Formula & System & Theory & Remark & Result \\
\hline
amorphous gallium zinc oxide with an atomic Ga:Zn ratio of 5:1 & O atom (bonded to 3 Ga; 3.82 Å from the defect) at interstitial H (charge -1; as a hydroxyl; nearest metals Ga at 2.4 Å, Zn at 2.5 Å, Zn at 2.5 Å, Ga at 2.6 Å and Ga at 2.7 Å) & LAK on r2SCAN geometries & such values missed their lab check; a learned potential made the glass; metals trap two of the electrons; includes a lasting rearrangement of the glass & quadrupole coupling C_Q of ¹⁷O 4.90 MHz \\
InGaZnO4 quenched into the amorphous state at 270 K ps⁻¹ & O atom (bonded to 2 In and 1 Ga; to 2 In, 1 Ga and 1 Zn without the defect; 3.22 Å from the defect) at an O vacancy with one H 4.6 Å away (charge +1; as H on metal; the missing O was bonded to 1 In and 3 Zn; the metals nearest to the vacant site are Zn at 1.9 Å, Zn at 2.3 Å, In at 2.6 Å, Zn at 2.9 Å and Ga at 3.2 Å) & HSE06 on r2SCAN geometries & such values missed their lab check; a learned potential made the glass; includes a lasting rearrangement of the glass & quadrupole coupling C_Q of ¹⁷O 2.65 MHz \\
amorphous InGaZnO_x (In/Ga/Zn molar ratio 3/2/1) & O atom (bonded to 3 In and 1 Zn; 3.01 Å from the defect) at interstitial H (charge +1; as a hydroxyl; nearest metals Ga at 2.4 Å, Zn at 2.4 Å, Zn at 2.6 Å, In at 2.6 Å and In at 2.7 Å) & HSE06 on r2SCAN geometries & such values missed their lab check; a learned potential made the glass & quadrupole coupling C_Q of ¹⁷O -2.00 MHz \\
amorphous indium zinc oxide with an atomic In:Zn ratio of 1:2 & O atom (bonded to 2 In and 2 Zn; 3.25 Å from the defect) at an O vacancy (charge 0; the missing O was bonded to 2 In and 2 Zn; nearest metals Zn at 1.5 Å, Zn at 1.6 Å, In at 2.3 Å, In at 2.6 Å and Zn at 2.9 Å) & LAK on r2SCAN geometries & such values missed their lab check; a learned potential made the glass & quadrupole coupling C_Q of ¹⁷O -2.37 MHz \\
amorphous indium zinc oxide with an atomic In:Zn ratio of 2:1 & O atom (bonded to 1 In and 3 Zn at 1.92 to 2.10 Å), no defects, quench #3 & HSE06 on r2SCAN geometries & such values missed their lab check; a learned potential made the glass & quadrupole coupling C_Q of ¹⁷O 2.59 MHz \\
amorphous indium gallium oxide with an atomic In:Ga ratio of 2:1 & O atom (bonded to 3 In and 1 Ga at 1.83 to 2.45 Å), no defects, quench #7 & r2SCAN & such values missed their lab check; a learned potential made the glass & quadrupole coupling C_Q of ¹⁷O 2.82 MHz; field-gradient asymmetry η 0.67 \\
amorphous In-Ga-Zn oxide (In:Ga:Zn = 10:1:1) & O atom (bonded to 3 In; 2.61 Å from the defect) at an O vacancy with one H 2.5 Å away (charge -1; as H on metal; the missing O was bonded to 3 In and 1 Ga; the metals nearest to the vacant site are Ga at 1.6 Å, In at 2.1 Å, In at 2.2 Å, In at 2.4 Å and In at 3.6 Å) & HSE06 on r2SCAN geometries & such values missed their lab check; a learned potential made the glass; the structure isn't a minimum in HSE06; metals trap two of the electrons, and in HSE06 such forms are almost never as stable as charge +1 & quadrupole coupling C_Q of ¹⁷O 6.19 MHz \\
amorphous In-Ga oxide (In:Ga = 3:1) & O atom (bonded to 2 In and 2 Ga at 1.87 to 2.45 Å), defect-free, quenched sample 6 & r2SCAN & such values missed their lab check; a learned potential made the glass & quadrupole coupling C_Q of ¹⁷O 2.94 MHz; field-gradient asymmetry η 0.62 \\